Relaxed structures from a DFT study of a Si dangling bond (backed by three C) near the interface of nitrided SiO2 on the polar faces of 4H-SiC

They can include metastable forms and reference structures, such as a clean host or a free molecule. Learned potentials proposed many of the starting structures, and made any amorphous part.

A reaction's end (C83H4N13O62SSi122, net moment 1 μB), relaxed in r2SCAN:
285
Lattice="11.0972 0 0 -0.4268 11.089 0 -0.4669 -0.38 26.8402" pbc="T T T"
C 7.985 0.708 0.552
C 2.027 2.063 0.716
C 3.287 7.293 0.697
C 0.209 7.952 0.685
C 10.13 2.943 0.798
C 6.342 6.52 0.756
N 5.004 1.384 0.925
C 1.216 5.063 0.867
N 8.373 8.792 0.887
N 5.404 9.572 0.867
N 2.448 10.255 0.942
N 10.542 10.976 0.898
N 7.094 3.613 0.971
N 4.192 4.29 0.973
N 9.25 5.829 1.005
Si 9.728 1.14 1.312
Si 5.027 7.859 1.281
Si 1.993 8.556 1.332
Si 10.045 9.294 1.294
Si 7.102 10.013 1.256
Si 1.575 0.33 1.363
Si 6.679 1.909 1.354
Si 3.756 2.594 1.363
Si 0.764 3.337 1.427
Si 8.776 4.141 1.43
Si 5.841 4.783 1.436
Si 2.944 5.521 1.429
Si 8.049 7.082 1.404
Si 4.137 10.764 1.362
Si -0.159 6.255 1.466
C 9.681 1.141 3.215
C 6.707 1.865 3.244
C 4.991 7.78 3.198
C 1.99 8.504 3.229
C 10.123 9.246 3.209
C 7.126 10.036 3.186
C 4.139 10.741 3.249
C 1.575 0.385 3.251
C 3.71 2.599 3.259
C 0.743 3.341 3.293
C 8.829 4.095 3.297
C 5.853 4.836 3.302
C 2.88 5.571 3.296
C -0.122 6.295 3.317
C 7.978 7.064 3.278
Si 8.835 10.494 3.845
Si 6.273 0.148 3.878
Si 3.284 0.877 3.891
Si 0.297 1.612 3.886
Si 8.404 2.361 3.889
Si 5.423 3.098 3.899
Si 2.45 3.836 3.913
Si 10.544 4.569 3.922
Si 7.554 5.336 3.921
Si 4.581 6.071 3.905
Si 1.588 6.794 3.908
Si 9.687 7.546 3.905
Si 6.697 8.305 3.859
Si 3.707 9.014 3.863
Si 0.719 9.746 3.873
C 6.271 0.148 5.779
C 3.285 0.883 5.785
C 0.295 1.617 5.777
C 8.407 2.361 5.783
C 5.427 3.104 5.788
C 2.442 3.844 5.796
C 10.544 4.579 5.801
C 7.552 5.334 5.802
C 4.575 6.073 5.792
C 1.582 6.8 5.798
C 9.683 7.547 5.792
C 6.69 8.292 5.769
C 3.706 9.013 5.771
C 0.722 9.746 5.771
C 8.832 10.49 5.752
Si 1.576 0.38 6.396
Si 9.685 1.12 6.391
Si 6.701 1.87 6.413
Si 3.722 2.611 6.41
Si 0.731 3.345 6.407
Si 8.828 4.095 6.406
Si 5.846 4.834 6.42
Si 2.871 5.573 6.413
Si -0.134 6.314 6.41
Si 7.973 7.06 6.417
Si 4.989 7.794 6.415
Si 2.002 8.523 6.418
Si 10.112 9.268 6.409
Si 7.124 10.009 6.402
Si 4.136 10.74 6.409
C 1.576 0.378 8.278
C 9.684 1.117 8.271
C 6.699 1.877 8.303
C 3.725 2.617 8.289
C 0.73 3.35 8.288
C 8.821 4.103 8.279
C 5.841 4.835 8.309
C 2.87 5.575 8.292
C -0.141 6.321 8.287
C 7.973 7.058 8.311
C 4.985 7.79 8.308
C 1.997 8.525 8.317
C 10.111 9.273 8.304
C 7.121 10.008 8.297
C 4.132 10.741 8.306
Si -0.124 -0.093 8.934
Si 7.979 0.644 8.929
Si 4.99 1.381 8.936
Si 2.027 2.092 8.887
Si 10.087 2.852 8.866
Si 7.123 3.607 8.935
Si 4.137 4.341 8.948
Si 1.156 5.109 8.891
Si 9.259 5.819 8.935
Si 6.265 6.56 8.946
Si 0.283 8.035 8.949
Si 8.404 8.785 8.938
Si 5.413 9.511 8.94
Si 3.278 7.293 8.952
Si 2.422 10.249 8.95
C 2.035 2.084 10.749
C 10.079 2.853 10.714
C -0.12 -0.084 10.842
C 7.98 0.653 10.825
C 4.984 1.385 10.831
C 7.128 3.615 10.83
C 1.157 5.123 10.753
C 9.261 5.818 10.841
C 6.264 6.562 10.847
C 8.404 8.794 10.835
C 5.405 9.505 10.838
C 4.137 4.345 10.858
C 3.265 7.287 10.857
C 0.267 8.033 10.86
C 2.414 10.245 10.863
Si 0.724 3.351 11.154
Si 9.7 1.163 11.435
Si 6.692 1.892 11.441
Si 8.855 4.079 11.442
Si 7.979 7.065 11.449
Si 7.111 10.02 11.447
Si 1.579 0.41 11.502
Si 3.695 2.617 11.465
Si 5.855 4.836 11.489
Si 2.837 5.558 11.496
Si -0.13 6.291 11.494
Si 4.968 7.774 11.482
Si 1.97 8.513 11.484
Si 10.106 9.293 11.482
Si 4.131 10.747 11.456
C 0.728 3.346 12.879
C 9.717 1.191 13.333
C 6.675 1.903 13.311
C 7.988 7.081 13.327
C 7.101 10.028 13.329
C 4.124 10.739 13.347
C 3.677 2.628 13.377
C 8.889 4.067 13.354
C 5.894 4.839 13.406
C 2.825 5.526 13.43
C 4.934 7.761 13.398
C 1.945 8.507 13.371
C 10.096 9.322 13.399
C 1.58 0.431 13.497
C -0.135 6.268 13.453
Si 6.248 0.181 13.939
Si 0.35 1.857 13.902
Si 8.398 2.378 13.932
Si 2.206 3.76 13.895
Si -0.387 4.395 13.904
Si 6.662 8.277 13.949
Si 3.654 9.018 13.904
Si 8.795 10.575 13.94
Si 3.321 0.908 14.011
Si 5.41 3.139 13.998
Si 7.647 5.348 13.959
Si 9.669 7.591 13.978
Si 4.566 5.986 14.091
Si 1.567 6.748 14.085
Si 0.697 9.763 14.077
C 0.726 3.311 15.199
H 6.273 6.816 15.215
O 3.459 8.985 15.54
O 3.627 0.973 15.638
O 8.378 2.205 15.575
O 8.061 5.371 15.558
O 8.57 10.77 15.579
N 6.294 0.431 15.685
O 4.409 5.62 15.724
N 9.508 7.747 15.703
N 5.363 3.104 15.763
N 0.713 9.447 15.831
N 1.65 6.827 15.868
S 6.61 8.46 16.118
Si 7.918 0.764 16.199
H 5.263 8.533 16.154
Si 5.048 1.469 16.299
H 0.708 3.283 16.287
Si 2.114 8.471 16.302
Si 9.05 6.261 16.467
Si 4.978 4.481 16.75
O 10.44 5.424 16.719
Si -0.627 8.766 16.72
Si 0.665 6.265 17.195
O 6.119 5.175 17.687
O 0.063 7.689 17.74
O 7.904 0.844 17.784
O 8.317 6.635 17.832
O 2.609 8.476 17.822
O 4.903 1.499 17.92
O 3.917 3.914 17.876
O 9.732 9.657 17.854
O 1.212 5.665 18.621
Si 6.92 6.275 18.556
O 0.326 0.594 18.812
Si 4.008 2.567 18.783
O 6.025 7.61 18.788
O 2.525 1.978 19.013
Si 10.025 10.446 19.231
Si 7.638 0.368 19.297
Si 2.497 8.849 19.38
O 6.073 10.291 19.366
O 2.127 10.419 19.456
Si 1.737 0.721 19.604
O 9.037 -0.217 19.815
Si 5.574 8.792 19.8
O 7.447 5.699 19.964
Si 0.71 6.365 20.038
O 3.978 8.727 19.996
O 10.169 6.181 20.132
O 1.453 7.83 20.101
O 7.421 1.721 20.155
O 4.657 2.784 20.238
O -0.37 9.778 20.572
Si 8.835 5.481 20.776
O 8.975 3.857 20.92
O 1.378 0.858 21.192
O 6.216 8.408 21.221
Si 7.942 2.681 21.367
O 1.224 5.642 21.398
Si 5.152 2.597 21.761
Si 0.205 10.644 21.846
O 6.574 3.36 21.933
O 5.455 1.05 22.168
O 8.584 6.146 22.221
O 7.596 10.397 22.173
O 8.67 1.799 22.517
Si 6.61 9.188 22.561
O 10.524 -0.018 22.808
O 4.004 3.102 22.765
O 1.279 9.889 22.799
Si 8.972 0.292 23.023
Si 1.312 5.773 23.002
O 5.322 9.803 23.311
O 2.359 6.92 23.446
Si 7.742 6.597 23.503
O 7.356 8.154 23.507
Si 5.285 0.235 23.557
O 1.85 4.365 23.554
O 6.405 5.696 23.663
O -0.084 6.117 23.732
O 3.72 0.226 23.872
Si 3.2 3.65 24.046
Si 2.043 10.35 24.161
O 8.605 -0.011 24.588
O 4.599 7.311 24.693
O 6.133 0.886 24.795
O 4.212 4.671 24.787
Si 5.307 5.855 24.829
O 8.646 6.499 24.817
Si 3.003 7.52 24.792
O 2.587 9.056 24.937
O 1.509 0.122 25.127
O 2.655 2.524 25.073
Si 10.143 6.039 25.096
O -0.052 2.143 25.205
O 8.278 2.362 25.344
Si 7.598 0.867 25.523
O 10.007 4.457 25.462
Si 1.427 1.645 25.681
Si 9.742 2.902 25.82
O 2.534 6.698 26.119
O -0.281 7.145 26.115
O 6.14 5.865 26.207
H 0.797 4.688 26.617

A reaction's end (C83H4N13O62SSi122, net moment 1 μB), relaxed in r2SCAN:
285
Lattice="11.0972 0 0 -0.4268 11.089 0 -0.4669 -0.38 26.8402" pbc="T T T"
C 7.983 0.706 0.549
C 2.026 2.061 0.713
C 3.287 7.292 0.695
C 0.21 7.951 0.685
C 10.13 2.941 0.796
C 6.341 6.519 0.755
N 5.003 1.382 0.922
C 1.215 5.061 0.865
N 8.373 8.79 0.884
N 5.403 9.57 0.864
N 2.447 10.253 0.939
N 10.541 10.974 0.895
N 7.093 3.612 0.967
N 4.191 4.289 0.97
N 9.25 5.827 1.002
Si 9.728 1.138 1.311
Si 5.027 7.857 1.282
Si 1.993 8.554 1.332
Si 10.044 9.292 1.293
Si 7.101 10.011 1.255
Si 1.574 0.327 1.361
Si 6.678 1.907 1.352
Si 3.756 2.593 1.362
Si 0.763 3.335 1.426
Si 8.776 4.139 1.429
Si 5.84 4.78 1.435
Si 2.943 5.519 1.427
Si 8.048 7.08 1.403
Si 4.136 10.762 1.361
Si -0.159 6.253 1.466
C 1.573 0.383 3.248
C 9.68 1.138 3.212
C 6.706 1.862 3.241
C 4.99 7.778 3.196
C 1.989 8.502 3.227
C 10.122 9.243 3.207
C 7.125 10.033 3.183
C 4.138 10.739 3.247
C 3.708 2.597 3.256
C 0.742 3.339 3.291
C 8.828 4.093 3.295
C 5.852 4.833 3.299
C 2.879 5.569 3.293
C -0.123 6.292 3.316
C 7.977 7.062 3.276
Si 8.834 10.492 3.844
Si 6.272 0.145 3.876
Si 3.282 0.875 3.889
Si 0.296 1.61 3.884
Si 8.403 2.358 3.888
Si 5.421 3.094 3.897
Si 2.449 3.834 3.912
Si 10.543 4.566 3.921
Si 7.553 5.333 3.919
Si 4.579 6.068 3.904
Si 1.587 6.792 3.907
Si 9.686 7.543 3.904
Si 6.696 8.302 3.859
Si 3.706 9.011 3.862
Si 0.718 9.743 3.871
C 6.269 0.144 5.776
C 3.282 0.881 5.781
C 0.294 1.614 5.775
C 8.406 2.358 5.781
C 5.425 3.099 5.783
C 2.441 3.841 5.795
C 10.542 4.576 5.8
C 7.551 5.331 5.799
C 4.574 6.07 5.79
C 1.581 6.798 5.796
C 9.682 7.544 5.789
C 6.689 8.289 5.766
C 3.704 9.01 5.769
C 0.721 9.743 5.768
C 8.83 10.487 5.75
Si 1.574 0.377 6.395
Si 9.683 1.117 6.391
Si 6.699 1.867 6.411
Si 3.72 2.607 6.407
Si 0.729 3.343 6.407
Si 8.826 4.092 6.405
Si 5.844 4.829 6.415
Si 2.869 5.571 6.413
Si -0.135 6.311 6.409
Si 7.972 7.057 6.415
Si 4.988 7.791 6.414
Si 2.001 8.521 6.418
Si 10.112 9.266 6.406
Si 7.122 10.005 6.402
Si 4.133 10.738 6.404
C 1.574 0.375 8.277
C 9.682 1.114 8.27
C 6.697 1.872 8.301
C 3.723 2.613 8.287
C 0.727 3.347 8.288
C 8.819 4.099 8.277
C 5.838 4.828 8.301
C 2.869 5.572 8.293
C -0.142 6.319 8.286
C 7.973 7.054 8.307
C 4.984 7.787 8.305
C 1.997 8.521 8.317
C 10.111 9.27 8.299
C 7.119 10.004 8.296
C 4.127 10.739 8.298
Si -0.127 -0.097 8.932
Si 7.977 0.64 8.931
Si 4.988 1.376 8.933
Si 2.024 2.089 8.886
Si 10.083 2.848 8.866
Si 7.122 3.603 8.931
Si 4.136 4.337 8.944
Si 1.154 5.107 8.891
Si 9.258 5.816 8.936
Si 6.263 6.552 8.938
Si 0.282 8.032 8.949
Si 8.405 8.782 8.936
Si 5.407 9.51 8.936
Si 2.421 10.246 8.949
Si 3.28 7.29 8.957
C 2.032 2.079 10.749
C 10.075 2.848 10.718
C -0.122 -0.087 10.844
C 7.977 0.643 10.823
C 4.982 1.381 10.831
C 7.128 3.609 10.828
C 1.154 5.119 10.755
C 9.256 5.819 10.838
C 6.263 6.539 10.826
C 8.414 8.794 10.826
C 5.389 9.512 10.826
C 4.136 4.339 10.856
C 3.277 7.286 10.861
C 0.269 8.03 10.862
C 2.41 10.242 10.864
Si 0.721 3.347 11.152
Si 9.692 1.153 11.434
Si 6.693 1.884 11.433
Si 8.854 4.083 11.435
Si 7.097 9.987 11.449
Si 1.576 0.405 11.5
Si 3.693 2.612 11.459
Si 5.855 4.833 11.474
Si 2.839 5.558 11.485
Si -0.137 6.291 11.488
Si 7.951 7.082 11.451
Si 5.014 7.777 11.494
Si 1.977 8.504 11.482
Si 10.104 9.289 11.478
Si 4.127 10.742 11.453
C 0.721 3.339 12.877
C 9.716 1.187 13.342
C 6.673 1.914 13.307
C 8.003 7.051 13.332
C 7.103 10.079 13.334
C 3.675 2.621 13.373
C 8.892 4.065 13.362
C 5.891 4.849 13.402
C 2.81 5.507 13.433
C 4.902 7.719 13.423
C 1.942 8.499 13.375
C 10.088 9.32 13.406
C 4.124 10.729 13.353
C 1.577 0.426 13.5
C -0.138 6.266 13.457
Si 6.655 8.3 13.649
Si 6.241 0.201 13.938
Si 0.347 1.85 13.901
Si 8.397 2.375 13.927
Si 2.2 3.743 13.89
Si -0.383 4.393 13.903
Si 7.653 5.334 13.943
Si 3.649 9.003 13.921
Si 3.318 0.9 14.01
Si 5.406 3.144 13.986
Si 9.664 7.585 13.98
Si 8.789 10.579 13.952
Si 4.526 5.969 14.055
Si 1.56 6.745 14.084
Si 0.695 9.756 14.076
C 0.727 3.306 15.199
O 3.618 0.982 15.641
O 8.389 2.217 15.577
O 7.945 5.44 15.571
O 3.456 8.985 15.553
O 8.525 10.745 15.599
N 6.289 0.46 15.687
O 4.56 5.705 15.719
N 9.486 7.758 15.713
N 5.35 3.121 15.754
N 0.713 9.434 15.835
N 1.642 6.81 15.873
S 6.286 8.595 16.075
Si 7.908 0.788 16.202
Si 5.034 1.485 16.297
H 0.713 3.278 16.288
H 5.962 7.303 16.261
Si 2.118 8.459 16.304
H 7.59 8.44 16.377
Si 9.015 6.268 16.46
Si 4.999 4.495 16.745
O 10.397 5.422 16.715
Si -0.62 8.762 16.725
Si 0.642 6.252 17.191
O 6.123 5.162 17.729
O 0.044 7.673 17.745
O 7.895 0.853 17.787
O 8.265 6.687 17.81
O 2.594 8.457 17.83
O 4.9 1.526 17.919
O 3.909 3.939 17.854
O 9.727 9.652 17.856
O 1.192 5.65 18.616
Si 6.918 6.264 18.597
O 0.33 0.594 18.8
Si 4.001 2.595 18.776
O 6.021 7.596 18.813
O 2.523 1.99 19.007
Si 10.028 10.451 19.229
Si 7.638 0.376 19.302
Si 2.492 8.849 19.381
O 6.081 10.289 19.37
O 2.128 10.422 19.449
Si 1.74 0.727 19.595
O 9.042 -0.204 19.811
Si 5.569 8.795 19.808
O 7.474 5.684 19.979
Si 0.712 6.36 20.038
O 3.975 8.734 19.998
O 10.171 6.179 20.139
O 1.452 7.826 20.102
O 7.421 1.727 20.16
O 4.652 2.816 20.23
O -0.368 9.784 20.568
Si 8.854 5.473 20.803
O 8.989 3.85 20.947
O 1.377 0.865 21.182
O 6.211 8.407 21.228
Si 7.941 2.681 21.379
O 1.227 5.636 21.397
Si 5.147 2.61 21.753
Si 0.208 10.651 21.842
O 6.571 3.369 21.93
O 5.449 1.061 22.156
O 8.592 6.152 22.235
O 7.606 10.388 22.17
O 8.658 1.793 22.527
Si 6.611 9.189 22.567
O 10.527 -0.011 22.805
O 3.998 3.11 22.759
O 1.284 9.896 22.792
Si 8.974 0.286 23.027
Si 1.31 5.774 23.003
O 5.324 9.815 23.306
O 2.355 6.923 23.442
Si 5.284 0.248 23.549
Si 7.743 6.599 23.516
O 7.351 8.155 23.516
O 1.847 4.367 23.558
O 6.409 5.692 23.666
O -0.088 6.118 23.729
O 3.72 0.234 23.864
Si 3.198 3.651 24.046
Si 2.047 10.355 24.157
O 8.603 -0.019 24.589
O 4.6 7.309 24.679
O 6.136 0.896 24.785
O 4.213 4.67 24.785
Si 5.306 5.855 24.828
O 8.648 6.504 24.828
Si 3.005 7.523 24.788
O 2.594 9.06 24.927
O 1.51 0.122 25.122
O 2.656 2.522 25.07
Si 10.145 6.038 25.098
O -0.05 2.142 25.202
O 8.281 2.358 25.34
Si 7.598 0.866 25.523
O 10.007 4.455 25.457
Si 1.427 1.644 25.681
Si 9.744 2.901 25.82
O 2.539 6.701 26.115
O -0.274 7.143 26.114
O 6.138 5.869 26.206
H 0.796 4.685 26.615

A reaction's end (C83H4N13O62SSi122, net moment 1 μB), relaxed in r2SCAN:
285
Lattice="11.0972 0 0 -0.4268 11.089 0 -0.4669 -0.38 26.8402" pbc="T T T"
C 7.983 0.708 0.552
C 2.026 2.062 0.716
C 3.286 7.293 0.697
C 0.208 7.952 0.685
C 10.129 2.942 0.799
C 6.341 6.52 0.755
N 5.002 1.383 0.925
C 1.215 5.062 0.867
N 8.372 8.791 0.887
N 5.403 9.572 0.867
N 2.447 10.254 0.942
N 10.541 10.976 0.898
N 7.092 3.612 0.97
N 4.19 4.289 0.974
N 9.249 5.829 1.005
Si 9.727 1.14 1.313
Si 5.026 7.858 1.281
Si 1.992 8.556 1.333
Si 10.043 9.293 1.295
Si 7.101 10.012 1.256
Si 1.574 0.329 1.363
Si 6.677 1.908 1.354
Si 3.755 2.593 1.364
Si 0.763 3.336 1.427
Si 8.775 4.14 1.43
Si 5.84 4.782 1.436
Si 2.943 5.52 1.429
Si 8.047 7.081 1.405
Si 4.136 10.763 1.363
Si -0.16 6.254 1.466
C 9.679 1.14 3.215
C 6.705 1.863 3.244
C 4.99 7.779 3.198
C 1.988 8.503 3.229
C 10.121 9.245 3.209
C 7.124 10.035 3.186
C 4.137 10.74 3.25
C 1.573 0.384 3.251
C 3.708 2.598 3.26
C 0.741 3.34 3.293
C 8.827 4.094 3.297
C 5.851 4.835 3.301
C 2.878 5.57 3.296
C -0.124 6.294 3.317
C 7.976 7.063 3.279
Si 8.833 10.493 3.846
Si 6.271 0.147 3.878
Si 3.282 0.876 3.892
Si 0.295 1.611 3.886
Si 8.402 2.36 3.89
Si 5.421 3.097 3.9
Si 2.449 3.835 3.914
Si 10.542 4.568 3.922
Si 7.552 5.335 3.921
Si 4.579 6.07 3.905
Si 1.586 6.793 3.908
Si 9.685 7.545 3.905
Si 6.695 8.304 3.86
Si 3.705 9.012 3.863
Si 0.716 9.745 3.873
C 6.268 0.146 5.78
C 3.282 0.882 5.786
C 0.293 1.615 5.777
C 8.405 2.36 5.783
C 5.424 3.102 5.788
C 2.44 3.842 5.796
C 10.541 4.577 5.801
C 7.55 5.333 5.802
C 4.573 6.072 5.792
C 1.58 6.799 5.798
C 9.681 7.545 5.792
C 6.688 8.291 5.769
C 3.704 9.012 5.772
C 0.719 9.745 5.771
C 8.829 10.488 5.753
Si 1.573 0.379 6.397
Si 9.682 1.118 6.392
Si 6.699 1.869 6.413
Si 3.719 2.609 6.41
Si 0.728 3.344 6.407
Si 8.826 4.093 6.406
Si 5.844 4.833 6.42
Si 2.868 5.571 6.413
Si -0.136 6.312 6.41
Si 7.971 7.058 6.417
Si 4.987 7.792 6.415
Si 1.999 8.522 6.419
Si 10.109 9.267 6.409
Si 7.121 10.007 6.403
Si 4.133 10.738 6.409
C 1.573 0.376 8.278
C 9.68 1.115 8.272
C 6.696 1.874 8.303
C 3.723 2.615 8.289
C 0.726 3.348 8.288
C 8.818 4.101 8.279
C 5.838 4.834 8.309
C 2.867 5.573 8.292
C -0.144 6.32 8.287
C 7.971 7.056 8.311
C 4.982 7.788 8.308
C 1.994 8.523 8.317
C 10.108 9.271 8.304
C 7.118 10.006 8.298
C 4.129 10.739 8.306
Si -0.127 -0.095 8.935
Si 7.976 0.642 8.931
Si 4.987 1.379 8.936
Si 2.024 2.091 8.887
Si 10.083 2.849 8.866
Si 7.12 3.605 8.934
Si 4.134 4.339 8.948
Si 1.153 5.107 8.891
Si 9.256 5.818 8.935
Si 6.262 6.558 8.946
Si 8.401 8.783 8.94
Si 5.41 9.508 8.941
Si 3.275 7.291 8.951
Si 0.28 8.033 8.95
Si 2.419 10.247 8.951
C 2.032 2.082 10.749
C 10.074 2.85 10.715
C -0.123 -0.086 10.844
C 7.976 0.65 10.827
C 4.981 1.383 10.831
C 7.125 3.613 10.828
C 1.152 5.12 10.752
C 9.257 5.817 10.841
C 6.262 6.56 10.846
C 8.401 8.793 10.836
C 5.401 9.501 10.84
C 4.134 4.343 10.858
C 3.26 7.284 10.856
C 0.263 8.031 10.861
C 2.411 10.243 10.863
Si 0.719 3.348 11.154
Si 9.696 1.159 11.437
Si 6.689 1.89 11.441
Si 8.851 4.077 11.441
Si 7.977 7.065 11.45
Si 1.577 0.408 11.504
Si 3.692 2.615 11.465
Si 5.853 4.835 11.487
Si 2.832 5.556 11.494
Si -0.133 6.29 11.494
Si 4.963 7.769 11.481
Si 1.967 8.51 11.485
Si 10.103 9.292 11.484
Si 7.107 10.016 11.451
Si 4.128 10.745 11.458
C 0.722 3.342 12.878
C 9.711 1.186 13.337
C 6.672 1.903 13.31
C 8.884 4.067 13.35
C 7.988 7.084 13.329
C 7.094 10.022 13.335
C 4.122 10.737 13.348
C 3.673 2.627 13.376
C 5.891 4.839 13.403
C 2.816 5.521 13.427
C 4.924 7.749 13.392
C 1.942 8.504 13.371
C 10.093 9.323 13.404
C 1.577 0.43 13.498
C -0.138 6.267 13.455
Si 6.243 0.182 13.941
Si 0.345 1.853 13.903
Si 8.395 2.379 13.93
Si 2.2 3.756 13.894
Si -0.392 4.392 13.901
Si 3.653 9.014 13.91
Si 8.786 10.571 13.944
Si 3.318 0.906 14.012
Si 5.406 3.14 13.996
Si 7.643 5.351 13.962
Si 9.669 7.591 13.976
Si 6.642 8.267 13.956
Si 4.552 5.98 14.079
Si 1.564 6.748 14.087
Si 0.698 9.761 14.079
C 0.721 3.308 15.198
H 6.351 6.819 15.197
O 3.459 8.995 15.538
O 3.62 0.979 15.64
O 8.385 2.211 15.575
O 8.083 5.357 15.557
O 8.543 10.76 15.585
N 6.29 0.456 15.682
O 4.421 5.633 15.714
N 9.521 7.742 15.708
N 5.355 3.113 15.761
N 0.721 9.446 15.834
N 1.654 6.828 15.871
S 6.297 8.508 16.095
Si 7.909 0.777 16.2
Si 5.04 1.479 16.299
H 0.704 3.281 16.287
Si 2.131 8.474 16.302
H 7.615 8.498 16.361
Si 9.066 6.251 16.468
Si 4.974 4.492 16.744
O 10.45 5.419 16.744
Si -0.607 8.761 16.724
Si 0.68 6.266 17.204
O 6.118 5.178 17.684
O 7.899 0.848 17.785
O 8.292 6.674 17.797
O 0.067 7.686 17.752
O 2.602 8.48 17.828
O 9.726 9.648 17.849
O 4.9 1.511 17.92
O 3.913 3.926 17.872
O 1.232 5.668 18.628
Si 6.921 6.274 18.552
O 0.34 0.581 18.795
Si 4.007 2.58 18.783
O 6.049 7.612 18.81
O 2.526 1.985 19.018
Si 10.031 10.444 19.225
Si 7.644 0.376 19.301
Si 2.504 8.852 19.384
O 6.084 10.294 19.378
O 2.142 10.425 19.47
Si 1.742 0.723 19.602
O 9.048 -0.204 19.809
Si 5.581 8.795 19.808
O 7.475 5.677 19.938
Si 0.723 6.368 20.043
O 3.986 8.726 19.997
O 10.181 6.181 20.131
O 1.462 7.834 20.11
O 7.43 1.73 20.159
O 4.66 2.798 20.237
O -0.368 9.777 20.567
Si 8.848 5.481 20.777
O 8.99 3.859 20.942
O 1.366 0.864 21.186
O 6.214 8.409 21.234
Si 7.948 2.686 21.375
O 1.232 5.641 21.401
Si 5.155 2.605 21.76
Si 0.204 10.645 21.842
O 6.578 3.367 21.934
O 5.458 1.058 22.166
O 8.577 6.165 22.208
O 7.598 10.399 22.171
O 8.671 1.8 22.525
Si 6.611 9.193 22.569
O 10.524 -0.022 22.808
O 4.007 3.108 22.766
O 1.282 9.895 22.794
Si 8.973 0.291 23.026
Si 1.315 5.774 23.005
O 5.325 9.812 23.317
O 2.359 6.923 23.448
Si 7.741 6.604 23.5
O 7.358 8.162 23.518
Si 5.285 0.245 23.557
O 1.852 4.367 23.561
O 6.404 5.702 23.66
O -0.084 6.117 23.73
O 3.719 0.233 23.867
Si 3.203 3.652 24.049
Si 2.044 10.355 24.157
O 8.602 -0.013 24.589
O 4.6 7.314 24.695
O 6.132 0.895 24.796
O 4.216 4.673 24.79
Si 5.309 5.859 24.829
O 8.647 6.495 24.812
Si 3.004 7.525 24.793
O 2.591 9.061 24.933
O 1.51 0.124 25.124
O 2.658 2.525 25.075
Si 10.144 6.038 25.095
O -0.05 2.143 25.205
O 8.279 2.362 25.345
Si 7.597 0.869 25.524
O 10.009 4.457 25.463
Si 1.429 1.646 25.681
Si 9.743 2.902 25.821
O 2.532 6.703 26.119
O -0.283 7.145 26.114
O 6.143 5.867 26.207
H 0.796 4.687 26.617
